{"formula": "barium palladium nickel antimonide (Ba2PdNiSb2)", "sg": "P-6m2, #187", "xc": "PBEsol+DMFT", "theoretical electronic band gap [eV]": 0.0}
{"formula": "intermetallic Ti3Mo4", "sg": "I4/mmm, #139", "case": "(001) biaxial strain, ε = -1.6%", "xc": "HSEsol", "mean density of states in a window of roughly ±0.2 eV centred on EF [states/eV per atom]": 0.754, "energy relative to the unstrained structure [meV atom⁻¹]": 9.413, "average in-plane stress (tensile positive) [GPa]": -6.598}
{"formula": "Ga2BAs2Sb", "sg": "P3m1, #156", "xc": "PET-OMAD-S (machine-learned potential)", "volume per atom [Å³/atom]": 21}
{"formula": "yttrium chromium aluminum oxide (YCr2AlO6)", "sg": "R3, #146", "case": "R3 ordering, 12% unlike pairs", "xc": "PBEsol+DMFT", "remark": "not the ground state", "largest persistent d-electron local moment in the paramagnet [Bohr magnetons]": 2.927, "max. d-shell μ_inst [Bohr magnetons]": 3.066}
{"formula": "palladium telluride (Pd2Te3)", "sg": "R-3m, #166", "xc": "HSE06+D3(BJ)", "remark": "doubtful", "mean density of states in a window of roughly ±0.2 eV centred on EF [states/eV per atom]": 0.291}
{"formula": "SnCd3Si2O8", "sg": "C2/m, #12", "xc": "r2SCAN", "remark": "doubtful", "conduction-band effective mass [m_0]": 1.06}
{"formula": "defect pyrochlore SnPbO3", "case": "under an applied pressure of 6 GPa", "xc": "WC", "mean density of states in a window of roughly ±0.4 eV centred on EF [states/eV per atom]": 0.578}
{"formula": "NiLaO6Br", "sg": "P312, #149", "case": "++− spin pattern", "xc": "LDA", "remark": "doubtful: this method may have relaxed the cell to another structure than the given one", "maximum local spin moment [Bohr magnetons]": 0.000, "energy measured from the state obtained with initially parallel spins [meV per Ni atom]": 0.000}
{"formula": "lead mercury zinc sulfide (PbHg2ZnS4)", "sg": "R3m, #160", "xc": "PET-OMAD-S (machine-learned potential)", "volume per atom [Å³/atom]": 25}
{"formula": "intermetallic HfTiV2Pd12", "sg": "I4/mmm, #139", "xc": "MACE-MPA-0 (machine-learned potential)", "compression modulus [GPa]": 179}
{"formula": "hafnium vanadium oxide (HfVO4)", "sg": "P-421m, #113", "xc": "mBEEF", "volume per atom [Å³/atom]": 11}
{"formula": "Zn4CdSe4Te", "sg": "R3m, #160", "xc": "HSE06", "theoretical Eg^dir [eV]": 0.680}
{"formula": "BaCaCu4O6", "sg": "P21/m", "xc": "PBEsol", "conduction-band effective mass [m_0]": 1.12}
{"formula": "intermetallic Hf5Rh", "sg": "C2/m, #12", "xc": "MACE-MPA-0 (machine-learned potential)", "compression modulus [GPa]": 137}
{"formula": "BaRhBiO6", "sg": "P-31c", "xc": "MACE-MPA-0 (machine-learned potential)", "enthalpy of formation [eV/atom]": -1.4}
{"formula": "cadmium beryllium sulfide (CdBe2S3)", "sg": "Cc, #9", "case": "with the lattice vectors of MgBe2S3", "xc": "WC", "theoretical electronic band gap [eV]": 2.9}
{"formula": "intermetallic MnOs4Co2Pd", "sg": "I4/mmm, #139", "xc": "PBEsol", "total magnetic moment per atom [Bohr magnetons per atom]": 0.6}
{"formula": "GdSb2O4Cl", "sg": "P4/mmm, #123", "xc": "HSE06", "total magnetic moment per atom [Bohr magnetons per atom]": 0.9}
{"formula": "In5AlSb6", "sg": "Pm", "xc": "HSE06", "average nearest-neighbor distance at the 4-coordinate Sb site [Å]": 2.806}
{"formula": "AlGa3N2As2", "sg": "Pm, #6", "case": "(001) biaxial strain, ε = -1%", "xc": "PBEsol", "mean density of states in a window of roughly ±0.2 eV centred on EF [states/eV per atom]": 0.060, "energy relative to the unstrained structure [meV atom⁻¹]": 1.828, "average in-plane stress (tensile positive) [GPa]": -1.727}
{"formula": "D022 Al3V", "case": "(110) biaxial strain, ε = -1%", "xc": "HSEsol", "theoretical electronic band gap [eV]": 0.0}
{"formula": "BiCdSeS", "sg": "R3m, #160", "xc": "mBEEF", "mean density of states in a window of roughly ±0.2 eV centred on EF [states/eV per atom]": 0.537}
{"formula": "intermetallic CoAl5", "sg": "P-3m1, #164", "case": "with the lattice vectors of PtAl5", "xc": "r2SCAN", "total magnetic moment per atom [Bohr magnetons per atom]": 0.1}
{"formula": "C8H6N2O2Se4", "sg": "P-1", "xc": "EV93", "hole conductivity effective mass (directional harmonic mean) [m_0]": 0.540}